First-principles data

According to DFT-PBEsol, ScNbB2 in Pmc21 has a formation energy of -0.7 eV per atom.

According to DFT-r2SCAN, Pb2ZrFeO6 (lead zirconium iron oxide) in Fm-3m, No. 225 has a net spin moment of 0.2 μ_B/atom.

At the DFT-PBE level, Li5Ta4O8 in F-43m shows a formation energy of -2.0 eV per atom.

According to DFT-PBEsol, Cu2O (copper oxide) in Pn-3m, No. 224 (-1.2% biaxial strain in the (110) plane) has a directionally averaged hole effective mass (harmonic mean) of 0.342 m_0, a strain energy per atom of 0.366 meV per atom and an average in-plane stress (tensile positive) of -0.332 GPa. Measurements on unstrained Cu2O (Pn-3m) find a hole mass of 0.7 m_e.

At the DFT (LDA) level, H2CoO2 in P-3m1 (-1.5% biaxial strain in the (0001) plane) shows a net spin moment of 0.6 μ_B/atom.

According to DFT-r2SCAN, delta-WN (+2.4% biaxial strain in the (0001) plane, other dimensions held) has a calculated E_g of 0.0 eV.

According to DFT-PBEsol, K2AuFeH6 in P4/mmm has a lowest optical phonon frequency at Γ (imaginary shown as negative) of 65.25 cm-1.

According to Tersoff (force field), ordered Ge0.125Si0.875 in Pmm2, No. 25 (at 3 GPa) (remark: without LO-TO splitting) has a top zone-centre optical mode of 553 cm-1.

At the SevenNet-l3i5+D3(BJ) (machine-learned potential) level, Ga3 In1 S1 Se3 in P3m1, No. 156 shows a formation energy of -0.6 eV per atom.

According to DFT-PBE, ZnSnCTe in I212121 (+2% biaxial strain in the (001) plane) has a strain energy per atom of 6.338 meV per atom and an average in-plane stress (tensile positive) of 2.245 GPa.

According to DFT-PBEsol, Ti3AlC2 in P63/mmc has a mean density of states in a window of roughly ±0.4 eV centred on E_F of 0.323 states/eV per atom, a modulus of rigidity (Hill average) of 135.4 GPa, an isotropic Young's modulus in the Voigt–Reuss–Hill (VRH) scheme of 320.2 GPa, a C11 of 374.6 GPa, a C12 of 80.95 GPa and a C13 of 74.25 GPa. In the lab, Ti3AlC2 (P63/mmc) shows a shear modulus of 124 GPa and a Young's modulus of 297 GPa.

According to GFN1-xTB (tight binding), willemite-II Si3N4 in I-43d (+1% biaxial strain in the (001) plane) has a strain energy per atom of 1.947 meV per atom and an average in-plane stress (tensile positive) of 2.982 GPa.

At the PET-OMAD-S (machine-learned potential) level, PtGe3Se3Te in P4/mmm (+1% uniaxial strain along [110]) shows a strain energy per atom of 0.304 meV per atom and a uniaxial tensile stress (negative in compression) of 0.459 GPa.

At the DFT-PBE level, Al2 As2 In1 P1 in Imm2, No. 44 shows a lattice parameter a of 4.105 Å, a cell parameter along the b axis of 12.27 Å, a cell parameter along the c axis of 5.809 Å, a mass density of 3.970 g cm⁻³ and a nearest-neighbor distance averaged over all atoms of 2.446 Å.

At the DFT-PBEsol level, In5Sb4Bi in Imm2 (+0.75% biaxial strain in the (001) plane) shows an average volume per atom of 36 Å^3/atom.

According to MACE-MPA-0 (machine-learned potential), B6 N5 P1 in R32, No. 155 (remark: doubtful: it includes the strain energy of another functional's geometry) has a formation energy of -0.8 eV per atom.

At the EAM (force field) level, intermetallic FeCoNi in Amm2, No. 38 (-1.5% biaxial strain in the (001) plane) shows an average volume per atom of 11 Å^3/atom.

At the DFT-PBEsol level, La2FeAlO6 (lanthanum iron aluminum oxide) in R-3, No. 148 (+3% biaxial strain in the (0001) plane) (remark: doubtful) shows a maximum atom-resolved spin moment of 0.893 μ_B and a strain energy per atom of 20.65 meV per atom.

According to GLLB-SC, BaAg2ZrTe4 (barium silver zirconium telluride) in Cmm2, No. 35 (at 4 GPa) has a calculated lowest direct band-gap energy E_dir of 1.649 eV.

At the MACE-MPA-0 (machine-learned potential) level, VNbO4 (vanadium niobium oxide) in Cmmm, No. 65 (+3% biaxial strain in the (001) plane) shows a strain energy per atom of 15.93 meV per atom and an average in-plane stress (tensile positive) of 7.218 GPa.

According to r2SCAN+rVV10, Hf3SnTe8 (hafnium tin telluride) in P-3m1, No. 164 has a mean density of states in a window of roughly ±0.4 eV centred on E_F of 0.275 states/eV per atom.

According to PET-OMAD-S (machine-learned potential), W2MoS9 (tungsten molybdenum sulfide) in Cmmm, No. 65 has an average volume per atom of 27 Å^3/atom.

At the DFT-PBE level, ordered In0.5Ga0.5Sb in P3m1, No. 156 (at 3 GPa) (remark: without LO-TO splitting) shows a top zone-centre optical mode of 229 cm-1.

At the DFT-PBE level, Ga2Te5 (gallium telluride) in I4/m, No. 87 shows an average volume per atom of 33 Å^3/atom.